At the rev-vdW-DF2//r2SCAN+rVV10 level, β-Si₃N₄(0001) bearing 6.0 NH₂ and 6.0 NH per nm², following the adsorption of 4.0 HF per nm² (1.50 nm² cell) shows an E_vac(modified) − E_vac(unmodified), each relative to the potential deep in the slab of 0.66 eV. According to RPBE//r2SCAN+rVV10, initially bare m-HfO₂(1̄11) at an oxygen replacement density of 0.8 nm⁻², with 2 F taking the place of each O (1.31 nm² cell) has an E_vac(modified) − E_vac(unmodified), each relative to the potential deep in the slab of 0.06 eV. At the rev-vdW-DF2//r2SCAN+rVV10 level, pre-fluorinated monoclinic ZrO₂(1̄11) (rearranged, F-bearing) that has lost 2.3 O/nm² and gained 2 F in place of each lost atom (1.33 nm² cell) (remark: a rebuilt layer, which a real surface needn't reach) shows an E_vac(modified) − E_vac(unmodified), each relative to the potential deep in the slab of -0.29 eV. According to r2SCAN+rVV10, AlN(10-10), with one NH2 on each top Al and one H on each top N, after adsorbing 1.1 HF per nm² (0.93 nm² cell) has an E_vac(modified) − E_vac(unmodified), each relative to the potential deep in the slab of 0.06 eV. At the rev-vdW-DF2//r2SCAN+rVV10 level, Si(100)(2×1)-H (one H atop each dimer atom) with 3.4 Br per nm² substituted for H (1.18 nm² cell) (remark: r2SCAN+rVV10 missed its lab check on level shifts) shows an E_vac(modified) − E_vac(unmodified), each relative to the potential deep in the slab of 0.60 eV. At the rev-vdW-DF2//r2SCAN+rVV10 level, initially clean InP(110) after adsorption of 10.9 Cl atoms per nm² (1.47 nm² cell) (remark: a rebuilt layer, which a real surface needn't reach; r2SCAN+rVV10 missed its lab check on level shifts) shows an E_vac(modified) − E_vac(unmodified), each relative to the potential deep in the slab of 0.54 eV. At the r2SCAN+rVV10 level, initially clean bixbyite In₂O₃(111) with 0.6 O atoms per nm² each replaced by 2 F (1.78 nm² cell) shows an E_vac(modified) − E_vac(unmodified), each relative to the potential deep in the slab of 0.13 eV. At the rev-vdW-DF2//r2SCAN+rVV10 level, the initially bare amorphous InGaZnO₄ surface at an adsorbed HBr coverage of 6.0 nm⁻² (1.16 nm² cell) (remark: a rebuilt layer, which a real surface needn't reach; one patch of a glass that a learned potential made) shows an E_vac(modified) − E_vac(unmodified), each relative to the potential deep in the slab of 0.55 eV. According to rev-vdW-DF2//r2SCAN+rVV10, hydroxylated anatase TiO₂(001) with 4.7 terminal OH/nm² after adsorption of 0.8 HF/nm² (1.28 nm² cell) (remark: a rebuilt layer, which a real surface needn't reach) has an E_vac(modified) − E_vac(unmodified), each relative to the potential deep in the slab of -0.16 eV. According to HSE06//r2SCAN+rVV10, initially clean α-Al₂O₃(0001) after 1:2 replacement of oxygen by chlorine (7.3 O nm⁻² replaced) (1.37 nm² cell) (remark: a rebuilt layer, which a real surface needn't reach) has an E_vac(modified) − E_vac(unmodified), each relative to the potential deep in the slab of 3.85 eV. At the HSE06//r2SCAN+rVV10 level, the siloxane-bridged (0001) surface of α-quartz SiO₂, initially bare, after substitution of 2 F for each of 7.0 O atoms per nm² (1.44 nm² cell) (remark: a rebuilt layer, which a real surface needn't reach) shows an E_vac(modified) − E_vac(unmodified), each relative to the potential deep in the slab of 0.65 eV. At the HSE06//r2SCAN+rVV10 level, hydroxylated wurtzite ZnO(0001), with 5.6 bridging OH per nm², after replacing 3.7 OH per nm² by F (1.08 nm² cell) (remark: the polar slab has an unscreened field) shows an E_vac(modified) − E_vac(unmodified), each relative to the potential deep in the slab of 1.77 eV.